Calculated properties

At the HSE06 hybrid DFT level, orthorhombic TaWMo4RuIr (Pmm2, #25) shows an E_form of -0.07 eV atom⁻¹.

At the DFT (PBEsol) level, hexagonal Sn6CuTeSe (P-6, #174) shows an E_form of -0.01 eV atom⁻¹.

According to vdW-DF2, tetragonal Ag8Pb (I4/mmm, #139) has an E_form of 0.04 eV atom⁻¹.

According to MS-PBEl, rhombohedral Mo3Si4C7 (R3m, #160) (remark: doubtful: it includes the strain energy of another functional's geometry) has an E_form of 0.19 eV atom⁻¹.

At the DFT (PBEsol) level, triclinic CdCuGe2P3As (P1, #1) shows an E_form of -0.03 eV atom⁻¹.

According to DFT (PBEsol), Mg3RhO6 (R-3) (remark: doubtful: a missing or small moment may come from starting with too little spin, or none) has an E_form of -1.85 eV atom⁻¹.

At the r2SCAN+D3(BJ)+SOC level, Zn2Si2P3Bi (C2) (remark: doubtful: it includes the strain energy of another functional's geometry) shows an E_form of -0.16 eV atom⁻¹.

At the SevenNet-l3i5 (machine-learned potential) level, tetragonal ZrTiCoSi2 (I-4m2, #119) shows an E_form of -0.72 eV atom⁻¹.

According to HSE06 hybrid DFT, tetragonal Pd5ZnSb (P4/mmm, #123) (remark: doubtful: it includes the strain energy of another functional's geometry) has an E_form of -0.59 eV atom⁻¹.

At the PET-OMat-S (machine-learned potential) level, PbAg2GeS3Se (P21) shows an E_form of -0.30 eV atom⁻¹.

Experiment gives LiHS (phase not stated) a formation enthalpy of -254.4 kJ/mol. According to DFT (PBEsol), LiHS (Pmc21) has an E_form of -0.79 eV atom⁻¹.

At the TM level, tetragonal HfPtO4 (I41md, #109) shows an E_form of -2.02 eV atom⁻¹.

According to PET-OMat-S (machine-learned potential), trigonal Pt2Tl3 (P-3m1, #164) has an E_form of -0.03 eV atom⁻¹.

According to DFT (PBEsol), trigonal TaMoSi2C4 (P3m1, #156) has an E_form of 0.21 eV atom⁻¹.

At the HSE06 hybrid DFT level, monoclinic CaZrSi2O7 (C2, #5) shows an E_form of -3.26 eV atom⁻¹.

According to SCAN+rVV10, trigonal In2Al4As5Sb (P3m1, #156) (remark: doubtful: it includes the strain energy of another functional's geometry) has an E_form of -0.40 eV atom⁻¹.

At the PET-OMat-S (machine-learned potential) level, ZrWN2 (P-6) shows an E_form of -1.00 eV atom⁻¹.

At the r2SCAN meta-GGA level, monoclinic BaCuNiF6 (C2, #5) shows an E_form of -2.76 eV atom⁻¹.

At the PET-OMAD-S (machine-learned potential) level, LiAgAuTaTe4 (P222) shows an E_form of -0.30 eV atom⁻¹.

According to PET-OMat-S (machine-learned potential), orthorhombic CoPtGeSi (Pmc21, #26) has an E_form of -0.48 eV atom⁻¹.

According to PET-MAD-S 1.6 (machine-learned potential), In5GaAlP7 (R3m) has an E_form of -0.42 eV atom⁻¹.

According to mBEEF, orthorhombic NiGe3S4 (Pmmm, #47) (remark: doubtful: it includes the strain energy of another functional's geometry) has an E_form of -0.10 eV atom⁻¹.

At the BEEF-vdW level, Au2NiSn (R3m) shows an E_form of 0.03 eV atom⁻¹.

According to r2SCAN+rVV10, tetragonal TaNb4Mo5 (P4/mmm, #123) (remark: doubtful: it includes the strain energy of another functional's geometry) has an E_form of -0.12 eV atom⁻¹.